compound, space group, case, functional, result
CrB-type NbB, -, "+4.5% shear, axes [001] and [010]", PET-OMAD-S (machine-learned potential), energy relative to the unstrained structure 11.15 meV per atom; shear stress σs 7.074 GPa
Sc₂Te₃, P2₁/m, -, SevenNet-0 (machine-learned potential), bulk modulus K 18 GPa